First-principles data

Formula, Space group, System, Functional, Remark, Result
monoclinic HfGe3Si2N8, "C2/m, #12", "Si_Ge[0] defect (6-fold site), 28-atom cell, μi = μi(pure element)", HSE, doubtful: it includes the strain energy of another functional's geometry, formation energy -2.36 eV
rhombohedral CoPt2Cu, "R3m, #160", -, GGA-PBEsol, -, elastic constant C12 170.2 GPa; elastic constant C13 146.0 GPa; elastic constant C33 360.4 GPa; elastic constant C44 67.01 GPa; largest spin moment on one atom 1.880 μB; Poisson's ratio (Hill average) 0.321
tetragonal MnPtCu2 (1 0 0) surface, "I4/mmm, #139", slab thickness = 3.7 Å, r²SCAN, -, largest spin moment on one atom 4.360 μB
tetragonal Ba2Nb5O9, "P4/mmm, #123", "C_O defect (site 1 of 4), 1-in-18 replacement", r²SCAN, -, lattice constant a 4.190 Å; lattice constant c 12.25 Å; mean distance from the doped site to its 4 nearest neighbours 2.070 Å; change in volume per atom 0.532 %
orthorhombic Nb6Mo5Pt, "Immm, #71", -, PET-OMat-S (machine-learned potential), -, volume 16.9 Å³ per atom
tetragonal RbAgC2, "P4/mmm, #123", "Sr_Rb defect, 1-in-8 replacement", r2SCAN+D4, -, substitution energy -0.69 eV
tetragonal AlBN2, "P-4m2, #115", "Vac_N[0] defect (next to 4 B), 32-atom cell, μi = μi(pure element)", MACE-MPA-0 (machine-learned potential), -, formation energy 3.66 eV
InAl3P2As2, P3m1, "S substituting for P (next to 1 Al and 3 In), 1 in 18", DFT-LDA, doubtful, net spin moment of the cell 0.375 μB; largest spin moment on one atom 0.007 μB
monoclinic potassium metaniobate, "Pm, #6", "Hf_K defect, 1-in-6 replacement", mBEEF, -, theoretical widest gap near the Fermi level 2.507 eV; theoretical gap between filled and empty levels 0.000 eV
tetragonal BeCdGeO4, "I-4, #82", "Bi_Ge defect, 1-in-5 replacement", r²SCAN, -, substitution energy 4.08 eV
monoclinic Ca6AuZn5, "C2/m, #12", "Mg_Zn defect (next to 8 Ca), 1-in-15 replacement", vdW-DF-cx, -, density of states within about 0.4 eV of the Fermi level 0.628 states/eV per atom
Ca2LaAlN, P4/mmm, "neutral Al vacancy, 30-atom cell", HSEsol+SOC, -, density of states within about 0.4 eV of the Fermi level 0.499 states/eV per atom